HSE06 gives Mn substituting for Cu in CuInHfSe4 in Imma (1 in 4) (remark: doubtful: it includes the strain energy of another functional's geometry) a substitution energy E_sub of -0.61 eV.
r²SCAN predicts that Heusler ScPd2In(110) surface in Fm-3m (9.2 Å film) has a work function Φ of 4.02 eV.
HSE06@PBE gives HZn2PO5 in P-1 a theoretical largest E_g near the Fermi energy of 5.375 eV and a theoretical E_LUMO − E_HOMO of 5.375 eV.
HISS predicts that Ba4Zn2In(11-20) surface in R-3m (8.6 Å film) (remark: doubtful: it includes the strain energy of another functional's geometry) has a specific surface energy of 0.40 J/m2.